formula, system, functional, remark, result
bare Ru(0001), "O atom (bonded to C, and to 2 Ru of the surface) of intact adsorbed MeCHO, coverage 0.99 per nm²", PBEsol ΔSCF on r2SCAN+rVV10 geometries, "at best metastable, as a reacted form is lower", "core-level O 1s binding energy (from the Fermi level, calibrated to one measured line) 531.15 eV"
hydroxylated (-111) surface of monoclinic HfO₂ with 2.3 terminal and 2.3 bridging OH groups per nm², "O atom (bonded to C and Si, and to Hf of the surface; one of 2 alike) of intact adsorbed SiPh(OMe)3, areal coverage of 0.76 per square nanometer", r2SCAN ΔSCF on r2SCAN+rVV10 geometries, "its lab check passed, but had no case like this", "core-level O 1s binding energy (from the vacuum level of the adsorbate-free surface, calibrated to one measured line) 537.61 eV; core-level O 1s binding-energy shift (relative to the substrate's own line) 2.41 eV; initial-state part of the O 1s shift (relative to the substrate's own line) 1.44 eV; final-state (screening) part of the O 1s shift (relative to the substrate's own line) 0.97 eV"
"O-terminated TiN(111) (1 ML of O on the sites of the next N layer, with H on one third of the O atoms)", "O atom (bonded to Ru, and to 2 Ti of the surface) of intact adsorbed RuO4, areal coverage of 1.08 per square nanometer", r2SCAN ΔSCF on r2SCAN+rVV10 geometries, "its lab check passed, but had no case like this; an idealized termination; partly dissociated, with a bond stretched by over 18%; a bond of the surface opens", "core-level O 1s binding energy (from the Fermi level, calibrated to one measured line) 530.22 eV"
a-SiO₂ (4.1 OH/nm²), "surface O atom (bonded to H and Si, and to Ta of the adsorbate; donating an H bond to O; 0.1 Å below the adsorbate-free surface's top heavy atom) beside intact adsorbed TaF5, areal coverage of 0.69 per square nanometer", HSE06 ΔSCF on r2SCAN+rVV10 geometries, "its lab check passed, but had no case like this; one small patch, and a learned potential made the glass; the surface is metastable, as it has a lower form", "core-level O 1s binding energy (from the vacuum level of the adsorbate-free surface, calibrated to one measured line) 539.23 eV; core-level O 1s binding-energy shift (relative to the substrate's own line) 1.06 eV"
"NH₂- and NH-covered beta-phase Si₃N₄(0001) (6.0 and 6.0 per nm², respectively)", "O atom (in a molecule with no bond to the surface; bonded to C; accepting an H bond from N) of intact adsorbed acetic acid, areal coverage of 0.67 per square nanometer", HSE06 ΔSCF on r2SCAN+rVV10 geometries, "its lab check passed, but had no case like this", "core-level O 1s binding energy (from the vacuum level of the adsorbate-free surface, calibrated to one measured line) 535.81 eV"
"(0001) face of alpha-phase Al₂O₃, hydroxylated to 5.1 terminally bound and 5.1 bridge-bonded OH per nm²", -, HSE06 ΔSCF on r2SCAN+rVV10 geometries, -, "core-level O 1s binding energy (interior line, about 6 Å deep, from the vacuum level, calibrated to one measured line) 536.49 eV"
OH-terminated m-ZrO₂(-111) (4.5 bridging OH nm⁻²), "surface O atom (bonded to H and Zr, and to Hf of the adsorbate; 0.9 Å above the adsorbate-free surface's top heavy atom) beside intact adsorbed HfCl4, areal coverage of 0.75 per square nanometer", HSE06 ΔSCF on r2SCAN+rVV10 geometries, "its lab check passed, but had no case like this; a bond of the surface opens", "core-level O 1s binding energy (from the vacuum level of the adsorbate-free surface, calibrated to one measured line) 536.57 eV; core-level O 1s binding-energy shift (relative to the substrate's own line) 1.94 eV"
Ti₃AlC–monoclinic HfO₂–Ti₃AlC junction with all three layers (001)-oriented, O atom (bonded to 2 Hf at 2.02 to 2.04 Å and 1 La at 2.45 Å; bonded to the added La; 4.9 Å into the monoclinic HfO2(001) from the electrode's outer plane) at La on Hf's site (2.8 Å into the monoclinic HfO2(001) from the electrode's outer plane) in a stack, r2SCAN ΔSCF, atoms' shifts narrowly missed their lab check; one small model of the interface; the stack's own moments are left out; the oxide's binding energies are probably too high, "core-level O 1s binding energy (from the Fermi level, calibrated to one measured line) 531.12 eV"
"hydroxylated hexagonal La2O3(0001), with 10.0 OH per nm²", "surface O atom (bonded to 3 La, and to Si of the adsorbate; 0.1 Å below the adsorbate-free surface's top heavy atom) beside the adsorbed product of the step O-H* + SiMe3(NMe2) → O-SiMe3* + HNMe2, coverage 0.83 per nm²", HSE06 ΔSCF on r2SCAN+rVV10 geometries, "its lab check passed, but had no case like this; one of several forms of this termination; the surface is metastable, as it has a lower form; the product may have lower forms; a little less sure, as it converged slowly", "core-level O 1s binding energy (from the vacuum level of the adsorbate-free surface, calibrated to one measured line) 533.84 eV"
bare C54-TiSi2(001), "O atom (bonded to H and C, and to Ti of the surface) of intact adsorbed EtOH, coverage 0.64 per nm²", r2SCAN ΔSCF on r2SCAN+rVV10 geometries, "its lab check passed, but had no case like this; the thin slab distorts; the surface is metastable, as it has a lower form", "core-level O 1s binding energy (from the Fermi level, calibrated to one measured line) 534.17 eV"
clean (10-10) surface of wurtzite ZnO, "surface O atom (bonded to 2 Zn, and to Hf of the adsorbate; 0.1 Å below the adsorbate-free surface's top heavy atom) beside the adsorbed product of the step HfCl3* → HfCl2* + Cl* (earlier: HfCl4 dissociates at its bond to Cl), areal coverage of 0.75 per square nanometer", r2SCAN ΔSCF on r2SCAN+rVV10 geometries, "its lab check passed, but had no case like this; the product may have lower forms", "core-level O 1s binding energy (from the vacuum level of the adsorbate-free surface, calibrated to one measured line) 535.64 eV; core-level O 1s binding-energy shift (relative to the substrate's own line) 0.18 eV; initial-state part of the O 1s shift (relative to the substrate's own line) -0.06 eV; final-state (screening) part of the O 1s shift (relative to the substrate's own line) 0.24 eV"
"orthorhombic Hf₀.₅Zr₀.₅O₂ thin film between (111)-oriented TiN electrodes, with 5.6 additional oxygen atoms per square nanometer", "O atom (bonded to 3 Ti at 2.08 to 2.16 Å, 1 Al at 2.11 Å and 1 Hf at 2.15 Å; bonded to the added Al; 1.2 Å outside the electrode's outer plane that the polarization points towards) at Al on N's site (in the electrode's outer plane that the polarization points towards) in a stack", LAK ΔSCF on r2SCAN geometries, atoms' shifts narrowly missed their lab check; one small model of the interface; the oxide has a head-to-head domain wall; includes a wider rearrangement of the stack; atoms move off their sites; the oxide's binding energies are probably too high, "core-level O 1s binding energy (from the Fermi level, calibrated to one measured line) 531.79 eV"